First-principles data

Task: estimate the G0W0@ωB97X-D3(BJ)//ωB97X-D3(BJ) result for gaseous SnMe2 (name: dimethyltin).
Answer: binding energy of occupied level 1 (counted from the highest, with levels of like energy grouped) 8.1 eV

Q: What does G0W0@ωB97X-D3(BJ)//ωB97X-D3(BJ) give for gaseous tfac (name: the neutral radical of the trifluoroacetylacetonato ligand) (remark: not checked against measurements)?
A: The binding energy of occupied level 1 (counted from the highest, with levels of like energy grouped) is 10.7 eV, the binding energy of occupied level 2 (counted from the highest, with levels of like energy grouped) is 10.9 eV, the binding energy of occupied level 3 (counted from the highest, with levels of like energy grouped) is 10.9 eV, the binding energy of occupied level 4 (counted from the highest, with levels of like energy grouped) is 11.5 eV, the binding energy of occupied level 5 (counted from the highest, with levels of like energy grouped) is 11.8 eV and the binding energy of occupied level 6 (counted from the highest, with levels of like energy grouped) is 13.3 eV.

Task: estimate the G0W0@ωB97X-D3(BJ)//ωB97X-D3(BJ) result for gaseous GeMe3(dmp) (name: (3-dimethylaminopropyl)trimethylgermane).
Answer: binding energy of occupied level 1 (counted from the highest, with levels of like energy grouped) 8.5 eV, binding energy of occupied level 2 (counted from the highest, with levels of like energy grouped) 9.7 eV, binding energy of occupied level 3 (counted from the highest, with levels of like energy grouped) 10.2 eV, binding energy of occupied level 4 (counted from the highest, with levels of like energy grouped) 11.8 eV, binding energy of occupied level 5 (counted from the highest, with levels of like energy grouped) 12.3 eV and binding energy of occupied level 6 (counted from the highest, with levels of like energy grouped) 13.1 eV

Task: estimate the G0W0@ωB97X-D3(BJ)//ωB97X-D3(BJ) result for gaseous SnCl3I (name: trichloroiodotin).
Answer: binding energy of occupied level 1 (counted from the highest, with levels of like energy grouped) 10.8 eV

Task: estimate the G0W0@ωB97X-D3(BJ)//ωB97X-D3(BJ) result for gaseous NiCl2(OH2) (name: aquadichloronickel) (remark: not checked against measurements).
Answer: binding energy of occupied level 1 (counted from the highest, with levels of like energy grouped) 10.7 eV, binding energy of occupied level 2 (counted from the highest, with levels of like energy grouped) 11.0 eV, binding energy of occupied level 3 (counted from the highest, with levels of like energy grouped) 11.1 eV, binding energy of occupied level 4 (counted from the highest, with levels of like energy grouped) 11.2 eV, binding energy of occupied level 5 (counted from the highest, with levels of like energy grouped) 11.2 eV and binding energy of occupied level 6 (counted from the highest, with levels of like energy grouped) 11.5 eV

Q: What does G0W0@ωB97X-D3(BJ)//ωB97X-D3(BJ) give for gaseous CoCl2(OMe2) (name: dichloro(dimethyl ether)cobalt) (remark: not checked against measurements)?
A: The binding energy of occupied level 1 (counted from the highest, with levels of like energy grouped) is 10.1 eV, the binding energy of occupied level 2 (counted from the highest, with levels of like energy grouped) is 10.4 eV, the binding energy of occupied level 3 (counted from the highest, with levels of like energy grouped) is 10.6 eV, the binding energy of occupied level 4 (counted from the highest, with levels of like energy grouped) is 10.7 eV, the binding energy of occupied level 5 (counted from the highest, with levels of like energy grouped) is 10.8 eV and the binding energy of occupied level 6 (counted from the highest, with levels of like energy grouped) is 11.2 eV.

Task: estimate the G0W0@ωB97X-D3(BJ)//ωB97X-D3(BJ) result for gaseous TaO2Cl (name: chlorodioxotantalum) (remark: not checked against measurements).
Answer: binding energy of occupied level 1 (counted from the highest, with levels of like energy grouped) 10.9 eV, binding energy of occupied level 2 (counted from the highest, with levels of like energy grouped) 11.8 eV, binding energy of occupied level 3 (counted from the highest, with levels of like energy grouped) 12.0 eV, binding energy of occupied level 4 (counted from the highest, with levels of like energy grouped) 12.2 eV, binding energy of occupied level 5 (counted from the highest, with levels of like energy grouped) 12.9 eV and binding energy of occupied level 6 (counted from the highest, with levels of like energy grouped) 13.0 eV

Q: What does G0W0@ωB97X-D3(BJ)//ωB97X-D3(BJ) give for gaseous LaCp2H (name: bis(cyclopentadienyl)hydridolanthanum) (remark: not checked against measurements)?
A: The binding energy of occupied level 1 (counted from the highest, with levels of like energy grouped) is 8.0 eV, the binding energy of occupied level 2 (counted from the highest, with levels of like energy grouped) is 8.5 eV, the binding energy of occupied level 3 (counted from the highest, with levels of like energy grouped) is 8.8 eV, the binding energy of occupied level 4 (counted from the highest, with levels of like energy grouped) is 12.2 eV, the binding energy of occupied level 5 (counted from the highest, with levels of like energy grouped) is 12.9 eV and the binding energy of occupied level 6 (counted from the highest, with levels of like energy grouped) is 13.1 eV.

Task: estimate the G0W0@ωB97X-D3(BJ)//ωB97X-D3(BJ) result for gaseous Al(SiH3)Cl2 (name: dichloro(silyl)aluminium).
Answer: binding energy of occupied level 1 (counted from the highest, with levels of like energy grouped) 10.7 eV

Q: What does G0W0@ωB97X-D3(BJ)//ωB97X-D3(BJ) give for gaseous NH2I (name: iodoamine)?
A: The binding energy of occupied level 1 (counted from the highest, with levels of like energy grouped) is 9.4 eV, the binding energy of occupied level 2 (counted from the highest, with levels of like energy grouped) is 10.1 eV, the binding energy of occupied level 3 (counted from the highest, with levels of like energy grouped) is 12.0 eV, the binding energy of occupied level 4 (counted from the highest, with levels of like energy grouped) is 14.2 eV and the binding energy of occupied level 5 (counted from the highest, with levels of like energy grouped) is 17.2 eV.

Task: estimate the G0W0@ωB97X-D3(BJ)//ωB97X-D3(BJ) result for gaseous HfBr(NMe2) (name: bromo(dimethylamido)hafnium) (remark: not checked against measurements; the spin-orbit correction may lower a closed shell slightly too much).
Answer: binding energy of occupied level 1 (counted from the highest, with levels of like energy grouped) 6.7 eV, binding energy of occupied level 2 (counted from the highest, with levels of like energy grouped) 9.3 eV, binding energy of occupied level 3 (counted from the highest, with levels of like energy grouped) 10.6 eV, binding energy of occupied level 4 (counted from the highest, with levels of like energy grouped) 10.7 eV, binding energy of occupied level 5 (counted from the highest, with levels of like energy grouped) 11.5 eV and binding energy of occupied level 6 (counted from the highest, with levels of like energy grouped) 12.3 eV

Task: estimate the G0W0@ωB97X-D3(BJ)//ωB97X-D3(BJ) result for gaseous SnFCl2 (name: dichlorofluorotin) (remark: not checked against measurements).
Answer: binding energy of occupied level 1 (counted from the highest, with levels of like energy grouped) 10.3 eV, binding energy of occupied level 2 (counted from the highest, with levels of like energy grouped) 12.3 eV, binding energy of occupied level 3 (counted from the highest, with levels of like energy grouped) 12.6 eV, binding energy of occupied level 4 (counted from the highest, with levels of like energy grouped) 13.0 eV, binding energy of occupied level 5 (counted from the highest, with levels of like energy grouped) 13.3 eV and binding energy of occupied level 6 (counted from the highest, with levels of like energy grouped) 13.8 eV

Q: What does G0W0@ωB97X-D3(BJ)//ωB97X-D3(BJ) give for gaseous Mn(O2CH) (name: (formato)manganese) (remark: not checked against measurements)?
A: The binding energy of occupied level 1 (counted from the highest, with levels of like energy grouped) is 7.6 eV, the binding energy of occupied level 2 (counted from the highest, with levels of like energy grouped) is 10.9 eV, the binding energy of occupied level 3 (counted from the highest, with levels of like energy grouped) is 11.5 eV, the binding energy of occupied level 4 (counted from the highest, with levels of like energy grouped) is 12.2 eV, the binding energy of occupied level 5 (counted from the highest, with levels of like energy grouped) is 12.3 eV and the binding energy of occupied level 6 (counted from the highest, with levels of like energy grouped) is 13.6 eV.

Q: What does G0W0@ωB97X-D3(BJ)//ωB97X-D3(BJ) give for gaseous IrH(CO)3 (name: tricarbonylhydridoiridium) (remark: not checked against measurements)?
A: The binding energy of occupied level 1 (counted from the highest, with levels of like energy grouped) is 8.4 eV, the binding energy of occupied level 2 (counted from the highest, with levels of like energy grouped) is 9.3 eV, the binding energy of occupied level 3 (counted from the highest, with levels of like energy grouped) is 9.8 eV, the binding energy of occupied level 4 (counted from the highest, with levels of like energy grouped) is 10.6 eV, the binding energy of occupied level 5 (counted from the highest, with levels of like energy grouped) is 11.2 eV and the binding energy of occupied level 6 (counted from the highest, with levels of like energy grouped) is 15.1 eV.

Task: estimate the G0W0@ωB97X-D3(BJ)//ωB97X-D3(BJ) result for gaseous SnCl3(OiPr) (name: trichloro(isopropoxo)tin).
Answer: binding energy of occupied level 1 (counted from the highest, with levels of like energy grouped) 10.9 eV

Q: What does G0W0@ωB97X-D3(BJ)//ωB97X-D3(BJ) give for gaseous Mg(EtCp)2 (name: bis(ethylcyclopentadienyl)magnesium)?
A: The binding energy of occupied level 1 (counted from the highest, with levels of like energy grouped) is 8.0 eV.

Task: estimate the G0W0@ωB97X-D3(BJ)//ωB97X-D3(BJ) result for gaseous SFBr (name: bromofluorosulfur).
Answer: binding energy of occupied level 1 (counted from the highest, with levels of like energy grouped) 9.7 eV, binding energy of occupied level 2 (counted from the highest, with levels of like energy grouped) 11.9 eV, binding energy of occupied level 3 (counted from the highest, with levels of like energy grouped) 12.6 eV, binding energy of occupied level 4 (counted from the highest, with levels of like energy grouped) 13.3 eV, binding energy of occupied level 5 (counted from the highest, with levels of like energy grouped) 16.9 eV and binding energy of occupied level 6 (counted from the highest, with levels of like energy grouped) 17.4 eV

Task: estimate the G0W0@ωB97X-D3(BJ)//ωB97X-D3(BJ) result for gaseous SiH3(dmp) (name: (3-dimethylaminopropyl)silane).
Answer: binding energy of occupied level 1 (counted from the highest, with levels of like energy grouped) 8.7 eV, binding energy of occupied level 2 (counted from the highest, with levels of like energy grouped) 10.7 eV, binding energy of occupied level 3 (counted from the highest, with levels of like energy grouped) 11.4 eV, binding energy of occupied level 4 (counted from the highest, with levels of like energy grouped) 11.7 eV, binding energy of occupied level 5 (counted from the highest, with levels of like energy grouped) 12.2 eV and binding energy of occupied level 6 (counted from the highest, with levels of like energy grouped) 12.5 eV

Task: estimate the G0W0@ωB97X-D3(BJ)//ωB97X-D3(BJ) result for gaseous SiMe3Et (name: ethyltrimethylsilane).
Answer: binding energy of occupied level 1 (counted from the highest, with levels of like energy grouped) 10.3 eV, binding energy of occupied level 2 (counted from the highest, with levels of like energy grouped) 10.8 eV, binding energy of occupied level 3 (counted from the highest, with levels of like energy grouped) 12.5 eV, binding energy of occupied level 4 (counted from the highest, with levels of like energy grouped) 12.9 eV, binding energy of occupied level 5 (counted from the highest, with levels of like energy grouped) 13.6 eV and binding energy of occupied level 6 (counted from the highest, with levels of like energy grouped) 14.0 eV

Q: What does G0W0@ωB97X-D3(BJ)//ωB97X-D3(BJ) give for gaseous InF3 (name: indium trifluoride)?
A: The binding energy of occupied level 1 (counted from the highest, with levels of like energy grouped) is 14.3 eV.

Q: What does G0W0@ωB97X-D3(BJ)//ωB97X-D3(BJ) give for gaseous RhI(CO)2 (name: dicarbonyliodorhodium) (remark: not checked against measurements)?
A: The binding energy of occupied level 1 (counted from the highest, with levels of like energy grouped) is 8.9 eV, the binding energy of occupied level 2 (counted from the highest, with levels of like energy grouped) is 9.1 eV, the binding energy of occupied level 3 (counted from the highest, with levels of like energy grouped) is 9.3 eV, the binding energy of occupied level 4 (counted from the highest, with levels of like energy grouped) is 10.5 eV, the binding energy of occupied level 5 (counted from the highest, with levels of like energy grouped) is 10.6 eV and the binding energy of occupied level 6 (counted from the highest, with levels of like energy grouped) is 10.8 eV.

Q: What does G0W0@ωB97X-D3(BJ)//ωB97X-D3(BJ) give for gaseous LiH (name: lithium hydride)?
A: The binding energy of occupied level 1 (counted from the highest, with levels of like energy grouped) is 7.9 eV.

Task: estimate the G0W0@ωB97X-D3(BJ)//ωB97X-D3(BJ) result for gaseous Se(NH2)(NEt2) (name: amido(diethylamido)selenium).
Answer: binding energy of occupied level 1 (counted from the highest, with levels of like energy grouped) 8.5 eV, binding energy of occupied level 2 (counted from the highest, with levels of like energy grouped) 8.8 eV, binding energy of occupied level 3 (counted from the highest, with levels of like energy grouped) 10.4 eV, binding energy of occupied level 4 (counted from the highest, with levels of like energy grouped) 11.6 eV, binding energy of occupied level 5 (counted from the highest, with levels of like energy grouped) 12.3 eV and binding energy of occupied level 6 (counted from the highest, with levels of like energy grouped) 12.5 eV

Task: estimate the G0W0@ωB97X-D3(BJ)//ωB97X-D3(BJ) result for gaseous Sb(NMe2)3 (name: tris(dimethylamido)antimony).
Answer: binding energy of occupied level 1 (counted from the highest, with levels of like energy grouped) 7.8 eV

Q: What does G0W0@ωB97X-D3(BJ)//ωB97X-D3(BJ) give for gaseous SiH(NiPr2) (name: (diisopropylamido)hydridosilicon)?
A: The binding energy of occupied level 1 (counted from the highest, with levels of like energy grouped) is 8.4 eV, the binding energy of occupied level 2 (counted from the highest, with levels of like energy grouped) is 9.2 eV, the binding energy of occupied level 3 (counted from the highest, with levels of like energy grouped) is 11.2 eV, the binding energy of occupied level 4 (counted from the highest, with levels of like energy grouped) is 12.0 eV, the binding energy of occupied level 5 (counted from the highest, with levels of like energy grouped) is 12.3 eV and the binding energy of occupied level 6 (counted from the highest, with levels of like energy grouped) is 12.9 eV.

Q: What does G0W0@ωB97X-D3(BJ)//ωB97X-D3(BJ) give for gaseous ScMe (name: methylscandium) (remark: not checked against measurements; spin-contaminated)?
A: The binding energy of occupied level 1 (counted from the highest, with levels of like energy grouped) is 6.1 eV, the binding energy of occupied level 2 (counted from the highest, with levels of like energy grouped) is 9.3 eV, the binding energy of occupied level 3 (counted from the highest, with levels of like energy grouped) is 13.4 eV, the binding energy of occupied level 4 (counted from the highest, with levels of like energy grouped) is 21.1 eV, the binding energy of occupied level 5 (counted from the highest, with levels of like energy grouped) is 38.6 eV and the binding energy of occupied level 6 (counted from the highest, with levels of like energy grouped) is 39.2 eV.

Task: estimate the G0W0@ωB97X-D3(BJ)//ωB97X-D3(BJ) result for gaseous SbMe2Ph (name: dimethyl(phenyl)antimony).
Answer: binding energy of occupied level 1 (counted from the highest, with levels of like energy grouped) 8.6 eV

Q: What does G0W0@ωB97X-D3(BJ)//ωB97X-D3(BJ) give for gaseous VI2 (name: vanadium diiodide) (remark: not checked against measurements)?
A: The binding energy of occupied level 1 (counted from the highest, with levels of like energy grouped) is 9.7 eV, the binding energy of occupied level 2 (counted from the highest, with levels of like energy grouped) is 9.8 eV, the binding energy of occupied level 3 (counted from the highest, with levels of like energy grouped) is 10.1 eV, the binding energy of occupied level 4 (counted from the highest, with levels of like energy grouped) is 10.2 eV, the binding energy of occupied level 5 (counted from the highest, with levels of like energy grouped) is 10.6 eV and the binding energy of occupied level 6 (counted from the highest, with levels of like energy grouped) is 10.8 eV.

Task: estimate the G0W0@ωB97X-D3(BJ)//ωB97X-D3(BJ) result for gaseous GaF3(py) (name: trifluoro(pyridine)gallium).
Answer: binding energy of occupied level 1 (counted from the highest, with levels of like energy grouped) 11.1 eV

Task: estimate the G0W0@ωB97X-D3(BJ)//ωB97X-D3(BJ) result for gaseous VO(OiPr) (name: isopropoxooxovanadium) (remark: not checked against measurements).
Answer: binding energy of occupied level 1 (counted from the highest, with levels of like energy grouped) 8.3 eV, binding energy of occupied level 2 (counted from the highest, with levels of like energy grouped) 10.2 eV, binding energy of occupied level 3 (counted from the highest, with levels of like energy grouped) 10.2 eV, binding energy of occupied level 4 (counted from the highest, with levels of like energy grouped) 11.2 eV, binding energy of occupied level 5 (counted from the highest, with levels of like energy grouped) 11.6 eV and binding energy of occupied level 6 (counted from the highest, with levels of like energy grouped) 12.9 eV

Task: estimate the G0W0@ωB97X-D3(BJ)//ωB97X-D3(BJ) result for gaseous YH3 (name: yttrium trihydride) (remark: not checked against measurements).
Answer: binding energy of occupied level 1 (counted from the highest, with levels of like energy grouped) 9.6 eV, binding energy of occupied level 2 (counted from the highest, with levels of like energy grouped) 10.7 eV, binding energy of occupied level 3 (counted from the highest, with levels of like energy grouped) 33.1 eV and binding energy of occupied level 4 (counted from the highest, with levels of like energy grouped) 34.0 eV

Task: estimate the G0W0@ωB97X-D3(BJ)//ωB97X-D3(BJ) result for gaseous BiBr2 (name: bismuth dibromide) (remark: not checked against measurements).
Answer: binding energy of occupied level 1 (counted from the highest, with levels of like energy grouped) 8.2 eV, binding energy of occupied level 2 (counted from the highest, with levels of like energy grouped) 10.5 eV, binding energy of occupied level 3 (counted from the highest, with levels of like energy grouped) 10.8 eV, binding energy of occupied level 4 (counted from the highest, with levels of like energy grouped) 11.0 eV, binding energy of occupied level 5 (counted from the highest, with levels of like energy grouped) 11.6 eV and binding energy of occupied level 6 (counted from the highest, with levels of like energy grouped) 11.8 eV